{"compound": "4H-CSi", "space_group": "#186", "system": "pair made of chlorine replacing carbon and gallium replacing silicon, 4H polytype, charge +1, spin 1/2, on the hexagonal site of C and the hexagonal site of Si, about Cs symmetry, nucleus: Si with 4 C at 1.88 to 1.90 Å and 1 Si at 2.63 Å, 2.63 Å from the atom with the most spin, mean of 2 alike", "method": "r2SCAN on HSE06 geometries", "remark": "the isotropic part lacks core polarization", "isotropic ²⁹Si hyperfine coupling a [MHz]": -24.8, "axial ²⁹Si hyperfine coupling b (A∥ = a + 2b) [MHz]": -0.95}
{"compound": "beta-N4Si3", "system": "cadmium replacing silicon, charge 0, spin 1, about Cs symmetry, nucleus: Si with 4 N at 1.72 to 1.73 Å, 1.73 Å from the atom with the most spin", "method": "r2SCAN on HSE06 geometries", "remark": "the isotropic part lacks core polarization", "isotropic ²⁹Si hyperfine coupling a [MHz]": 13.8, "axial ²⁹Si hyperfine coupling b (A∥ = a + 2b) [MHz]": -0.11}
{"compound": "diamond cubic Si", "space_group": "Fd-3m", "system": "Au on Si's site next to interstitial Li, charge +1, spin 3/2, about C3v symmetry, nucleus: Si with 3 Si at 2.34 Å and 1 Au at 2.42 Å, 2.42 Å from the atom with the most spin", "method": "hybrid DFT (HSE06)", "remark": "the ground state is unsure; the isotropic part lacks core polarization", "isotropic ²⁹Si hyperfine coupling a [MHz]": -10.9, "axial ²⁹Si hyperfine coupling b (A∥ = a + 2b) [MHz]": -10.8}
{"compound": "alpha-quartz O2Si", "system": "pair made of zirconium replacing silicon and the oxygen self-interstitial, charge +1, spin 1/2, about C1 symmetry, nucleus: Si with 4 O at 1.59 to 1.71 Å, 2.52 Å from the atom with the most spin", "method": "DD-PBE0 on HSE06 geometries", "remark": "the isotropic part lacks core polarization", "isotropic ²⁹Si hyperfine coupling a [MHz]": 7.82, "axial ²⁹Si hyperfine coupling b (A∥ = a + 2b) [MHz]": -1.42}
{"compound": "zinc-blende Si0.5Ge0.5", "space_group": "#216", "system": "cadmium replacing silicon, an ordered alloy, charge 0, spin 1, about C3v symmetry, nucleus: Si with 4 Ge at 2.37 to 2.41 Å, 4.79 Å from the atom with the most spin, mean of 3 alike", "method": "hybrid DFT (HSE06)", "remark": "the ground state is unsure; probably depends on the cell's size; the isotropic part lacks core polarization", "isotropic ²⁹Si hyperfine coupling a [MHz]": -1.71, "axial ²⁹Si hyperfine coupling b (A∥ = a + 2b) [MHz]": -1.02}
{"compound": "HfSiO4", "space_group": "I41/amd", "system": "Al on Si's site next to Si on Hf's site, charge -2, spin 1/2, about C1 symmetry, nucleus: Si with 3 O at 1.67 to 1.77 Å, part of the defect and with the most spin", "method": "hybrid DFT (HSE06)", "remark": "the isotropic part lacks core polarization", "isotropic ²⁹Si hyperfine coupling a [MHz]": -2403, "axial ²⁹Si hyperfine coupling b (A∥ = a + 2b) [MHz]": -53.9}